When Hf_i migration in bromellite (BeO) (path: the lowest for long-range travel within one plane, charge +4) is calculated with r2SCAN (remark: a rival form or path lies close; not checked against measurements), the migration barrier at a hydrostatic volumetric strain of -1.5% is 2.156 eV, the migration barrier at a hydrostatic volumetric strain of +1.5% is 2.100 eV, the Em at -2% biaxial (001) in-plane strain is 1.694 eV, the Em at +2% biaxial (001) in-plane strain is 2.476 eV, the minimum hopping barrier among orientations at ε = -1% under uniaxial stress σ ∥ [100] is 2.003 eV and the minimum hopping barrier among orientations at ε = +1% under uniaxial stress σ ∥ [100] is 2.121 eV.

We ran r2SCAN on Ag_i migration in zinc-blende ZnS (space group F-43m) (path: the lowest for long-range travel, charge +1) (remark: a rival form or path lies close; an unconfirmed saddle; not checked against measurements) and found that its migration barrier at a hydrostatic volumetric strain of -1.5% is 0.294 eV, its migration barrier at a hydrostatic volumetric strain of +1.5% is 0.235 eV, its Em at -2% biaxial (001) in-plane strain, most favourable orientation is 0.299 eV and its minimum hopping barrier among orientations at ε = -1% under uniaxial stress σ ∥ [110] is 0.258 eV.

When Co_i migration in monoclinic ZrO2 (path: the lowest for long-range travel within one plane, charge +3) is calculated with r2SCAN (remark: a change of spin could lower the barrier; a rival form or path lies close; the supercell may bias an open shell's anisotropy; a doubtful electronic state; not checked against measurements), the migration barrier at a hydrostatic volumetric strain of -1.5% is 3.474 eV, the migration barrier at a hydrostatic volumetric strain of +1.5% is 2.890 eV, the Em at -2% biaxial (001) in-plane strain is 3.070 eV, the Em at +2% biaxial (001) in-plane strain is 3.231 eV, the migration barrier Em, uniaxially stressed along [100] to -1% strain is 3.259 eV and the migration barrier Em, uniaxially stressed along [100] to +1% strain is 3.111 eV.

When Co_i migration in sapphire (Al2O3) (path: the lowest for long-range travel along one line, charge +3) is calculated with r2SCAN (remark: a change of spin could lower the barrier; the supercell may bias an open shell's anisotropy; a doubtful electronic state; not checked against measurements), the migration barrier at a hydrostatic volumetric strain of -1.5% is 3.062 eV, the migration barrier at a hydrostatic volumetric strain of +1.5% is 2.788 eV, the Em at -2% biaxial (001) in-plane strain is 3.203 eV, the Em at +2% biaxial (001) in-plane strain is 2.688 eV, the minimum hopping barrier among orientations at ε = -1% under uniaxial stress σ ∥ [100] is 2.961 eV and the minimum hopping barrier among orientations at ε = +1% under uniaxial stress σ ∥ [100] is 2.862 eV.

When N migration by the vacancy mechanism in MgO (space group Fm-3m) (path: the lowest for long-range travel, on O's site, paired with a vacancy of O, charge -1) is calculated with r2SCAN (remark: a rival form or path lies close; a doubtful electronic state; not checked against measurements), the migration barrier at a hydrostatic volumetric strain of -1.5% is 5.374 eV, the migration barrier at a hydrostatic volumetric strain of +1.5% is 5.091 eV, the Em at -2% biaxial (001) in-plane strain, most favourable orientation is 5.349 eV, the Em at +2% biaxial (001) in-plane strain, most favourable orientation is 4.773 eV, the minimum hopping barrier among orientations at ε = -1% under uniaxial stress σ ∥ [110] is 5.253 eV and the minimum hopping barrier among orientations at ε = +1% under uniaxial stress σ ∥ [110] is 5.027 eV.

When Ga_i migration in CaF2 (space group Fm-3m) (path: the lowest for long-range travel, charge +3) is calculated with r2SCAN (remark: depends on the cell's size; a rival form or path lies close; not checked against measurements), the migration barrier at a hydrostatic volumetric strain of -1.5% is 1.914 eV, the migration barrier at a hydrostatic volumetric strain of +1.5% is 1.668 eV, the Em at -2% biaxial (001) in-plane strain, most favourable orientation is 1.982 eV, the Em at +2% biaxial (001) in-plane strain, most favourable orientation is 1.483 eV, the minimum hopping barrier among orientations at ε = -1% under uniaxial stress σ ∥ [110] is 1.765 eV and the minimum hopping barrier among orientations at ε = +1% under uniaxial stress σ ∥ [110] is 1.640 eV.